Computed values

the reaction Al(CH3)3I* + MoO2I* → Al(CH3)2I* + MoO2(CH3)I* on Mo(321) was studied in harmonic transition-state theory on r2SCAN+rVV10//rev-vdW-DF2 (remark: the same calculation in rev-vdW-DF2 missed its lab check on barriers; only an estimate, as no saddle converged; further bonds break past the saddle), where its log10 of the forward reaction rate per site in s⁻¹ at unit coverages and 200 °C equals -2.0, its log10 of the forward reaction rate per site in s⁻¹ at unit coverages and 300 °C equals 0.4, its log10 of the forward reaction rate per site in s⁻¹ at unit coverages and 400 °C equals 2.1 and its log10 of the reverse reaction rate per site in s⁻¹ at unit coverages and 300 °C equals -10.5.